DFT results

La2Ni4AgSb3 (P-4m2) by r2SCAN meta-GGA -> mean interband ε2 from 800 to 2500 nm 28
MnAu6Ge (I4/mmm) by r2SCAN meta-GGA -> mean interband ε2 from 800 to 2500 nm 43